Task: estimate the DFT-HSE06 result for the (110) surface of Ca2AuGa (space group P4/mmm) (5.0 Å film).
Answer: calculated E$_{gap}$ 0.00 eV

Q: What does HSE06+D3 give for a sheet of ScBi2SbSe6 (space group Cm) (2 layers)?
A: The calculated E$_{gap}$ is 0.95 eV.